Calculated properties

Within PET-MAD-S 1.6 (machine-learned potential), La3Si7 (Cmmm, orthorhombic) is found to have a formation energy of -0.36 eV/atom.
Within DFT (PBE), orthorhombic ditungsten carbide is found to have a formation energy of -0.06 eV/atom. In the lab, W2C (hexagonal) shows a formation enthalpy of -26.4 kJ/mol, or -0.0912 eV/atom (298 K).
MoSSe (P-6m2, hexagonal) was studied in optB88-vdW, where its formation energy equals -0.87 eV/atom.
AlB5N6 (Pm, monoclinic) was studied in rev-vdW-DF2, where its formation energy equals -1.18 eV/atom.